Computed values

According to r2SCAN meta-GGA, Ni2TaAl (space group #194) has a mean Bader atomic volume of nickel of 16.4 Å³, a mean Bader atomic volume of tantalum of 14.3 Å³ and a mean Bader atomic volume of aluminum of 6.0 Å³.